Tl2HgVCl6 [I4/m] by r2SCAN+U+rVV10 -> net magnetization 0.14 T
SrMgGa2Al [I-4m2, #119] by DFT (r2SCAN) -> C11 107 GPa, C12 28.6 GPa, C13 25.7 GPa, C33 114 GPa, C44 53.4 GPa, C66 41.8 GPa
ScAuZn2 [Fm-3m] by DFT (r2SCAN) -> unscreened free-carrier plasma energy ħω_p 4.74 eV, lowest volume plasmon energy Ep 12.93 eV, LSPR quality factor −ε′/ε″ (λ = 633 nm) 0.01, solar absorptance at zero transmittance 48 %, visible light transmittance of a 10 nm film 31 %, avg. Im ε_inter for λ from 800 to 2500 nm 14
K3PaU2As6 [C2/m, #12] by r2SCAN+rVV10 shifted to the HSE06 gap -> refractive index at 589 nm for light polarized nearly perpendicular to the ab plane 2.96, b-axis refractive index at 589 nm 4.03, index of refraction at 589 nm along a principal axis tilted 4° from a 4.08
SrMg4Al [Pmma, #51] by DFT (r2SCAN) (remark: metallic, and in good metals electrons carry most of the heat) -> bulk modulus divided by modulus of rigidity 1.39, longitudinal sound velocity 5.47 km/s, transverse elastic wave velocity vt 3.31 km/s, vm 3.66 km/s, Debye temperature θD 366 K, minimum lattice contribution to the thermal conductivity 0.76 W/(m K)
Bi2MnSe4 [C2/m] by r2SCAN+rVV10 -> conduction-band effective mass 0.21 m₀
MgIrSn2 [Cmcm, #63] by DFT (r2SCAN) (remark: metallic, and in good metals electrons carry most of the heat) -> bulk modulus divided by modulus of rigidity 2.19, longitudinal sound velocity 4.33 km/s, transverse elastic wave velocity vt 2.31 km/s, vm 2.58 km/s, Debye temperature θD 281 K, minimum lattice contribution to the thermal conductivity 0.67 W/(m K)
Ni5RhGe2 [Pbam, #55] by DFT (r2SCAN) -> plasma energy ħω_p 2.25 eV, root-mean-square Fermi velocity 1.98 ×10⁵ m/s, ρ0λ product 22.2 ×10⁻¹⁶ Ω m², ωp,min 2.21 eV, highest plasma frequency ωp in any direction 2.30 eV, ρλ along the most favorable axis 21.3 ×10⁻¹⁶ Ω m²
SrMn2S4 [Fdd2, #43] by DFT (r2SCAN) -> average Bader volume of Sr 18.2 Å³, average Bader volume of Mn 11.7 Å³, average Bader volume of S 28.2 Å³
HfNb2Al [P4/mmm, #123] by DFT (r2SCAN) -> NN Hf–Al separation 2.83 Å, shortest Nb–Nb distance 2.83 Å
Fr2LaF6 [P-62m, #189] by DFT (r2SCAN) -> magnitude of the spin contribution to the fluorine magnetic moment in the presence of SOC 0.14 μ_B, spin contribution to the total magnetic moment with SOC 0.97 μB per formula unit
Cs2BaUSe4 [P2/m, #10] by r2SCAN+rVV10 -> formation energy -1.78 eV per atom
C7H7CaNO6 [C2/c] by r2SCAN+rVV10 -> shear modulus 11.3 GPa, E 29.5 GPa, Poisson's coefficient ν 0.30, D_calc 1.80 g/cm^3, bulk modulus 15.8 GPa, universal elastic anisotropy (AU) 7.1
CrNb3Se6 [P1, #1] by DFT (r2SCAN) -> shear modulus 43.7 GPa, E 106 GPa, Poisson's coefficient ν 0.22, D_calc 6.35 g/cm^3, bulk modulus 62.0 GPa, universal elastic anisotropy (AU) 0.21
YPt6Ga [P4/mmm, #123] by DFT (r2SCAN) -> real relative permittivity (n² − k²) at 633 nm 7.0, ε″(633 nm) 27
GeSi7 [P-43m, #215] by DFT (r2SCAN) -> energy above hull (E_hull) 4 meV/atom, cohesive energy (E_coh) 4.57 eV per atom, D_calc 2.73 g/cm^3
NiHf3S6 [R-3, #148] by DFT (r2SCAN) -> NN Ni–S separation 2.45 Å, NN Hf–S separation 2.53 Å
Ca2PtSb [P21/m, #11] by r2SCAN+rVV10 -> average Bader volume of Ca 14.7 Å³, average Bader volume of Pt 36.0 Å³, average Bader volume of Sb 38.2 Å³
Mg3RuPd2Ga3 [P-62m, #189] by DFT (r2SCAN) -> NN Ru–Ga separation 2.55 Å, NN Pd–Ga separation 2.66 Å, NN Mg–Pd separation 2.75 Å
GdY2Pd3In3 [Amm2, #38] by DFT (r2SCAN) -> volume per atom 21.9 Å3/atom
Ru5PdGa6 [Immm] by DFT (r2SCAN) -> bulk modulus K 216 GPa
Na4Y3ScS8 [R-3m, #166] by DFT (r2SCAN) -> n(Y 4d) per atom summed over filled states 1.8, n(Sc 3d) per atom summed over filled states 1.5, n(S 3p) per atom summed over filled states 4.9, occupied S 3p band center relative to the valence band maximum -1.61 eV
Ba2La2MnW2O12 [R-3m, #166] by r2SCAN+U -> average Bader charge of Ba 1.63 e, average Bader charge of La 2.21 e, average Bader charge of Mn 1.57 e, average Bader charge of W 3.15 e, average Bader charge of O -1.29 e
SrMg2SnGe [I4mm, #107] by DFT (r2SCAN) -> CIE L* 77, a* (CIELAB colour) -2, CIELAB b* (+ yellow, − blue) 3, chroma C* 4